Within optB88-vdW, a (111) slab of L12 Ir3Ti [Pm-3m, no. 221] (6.6 Å film) is found to have a surface energy σ of 2.77 J/m^2. Within HSEsol+SOC, a (100) slab of MgRbSb [P4/nmm, no. 129] (12.1 Å film) is found to have a computed bandgap energy of 1.25 eV. A neutral arsenic vacancy (V_As) (site 3 of 5) in In6As5Sb [C2, no. 5] (36-atom cell, from the pure elements) was studied in GGA-PBEsol, where its formation enthalpy equals 2.36 eV. Within GGA-PBEsol, HgZn2S3 [R3m] is found to have a bulk modulus K of 70 GPa. The (100) surface of Sr2MnO3Cl [P4/nmm] (7.7 Å film) was studied in GGA-PBEsol, where its E_vac − E_CBM equals 3.12 eV. Within GGA-PBEsol, a (010) slab of TiHf2N [Immm, no. 71] (10.2 Å film) is found to have a vacuum work function of 3.49 eV. Within r²SCAN, a (110) film of Mg8La (about 14 Å thick ({100} on the underlying cubic axes), with Cd for the outermost Mg) is found to have a vacuum work function of 3.77 eV. Within MACE-MPA-0 (machine-learned potential), a (110) slab of ZnCu2Au [Pmm2, no. 25] (8.7 Å film) is found to have a surface energy σ of 0.84 J/m^2. Within r2SCAN+SOC, a (11-20) slab of Mo2VTiN4 [P-6m2, no. 187] (5.6 Å film) is found to have a surface energy σ of 2.67 J/m^2. Within r²SCAN, a gallium dopant on a germanium site (Ga_Ge) in TiCaGeO5 [C2/c, no. 15] (1 in 4) is found to have a computed largest gap near EF of 2.946 eV and a computed energy gap between occupied and unoccupied states of 0.000 eV. A (10-10) slab of AlIn2N3 [P-3m1, no. 164] (8.2 Å film) was studied in HISS, where its vacuum work function equals 5.25 eV. PdPt5Te9S3 [Cm, no. 8] was studied in r2SCAN+D3(BJ), where its average volume per atom equals 24.2 Å³/atom. Within r²SCAN, a (110) slab of Ru2MoSi [P4/mmm, no. 123] (8.1 Å film) is found to have a vacuum work function of 4.62 eV. Within GGA-PBEsol, Ti2CSb [P63/mmc] is found to have an enthalpy of formation of -0.79 eV per atom. TiInAg3Se4 [P-43m, no. 215] was studied in WC (remark: doubtful: it includes the strain energy of another functional's geometry), where its enthalpy of formation equals -0.40 eV per atom. A hafnium dopant on an antimony site (Hf_Sb) (next to 6 Te) in GeSb4STe6 [P-3m1, no. 164] (1 in 12) was studied in LDA (remark: doubtful: it includes the strain energy of another functional's geometry), where its ΔE_sub equals -0.87 eV.